crystal, symmetry, system, method, remark, specific surface energy [J/m²]
V3Te3I (01-13) surface, P3m1, -, r2SCAN+D4, may be polar, 0.61
TlInS2, R-3m, (0001) surface, r2SCAN, -, 0.17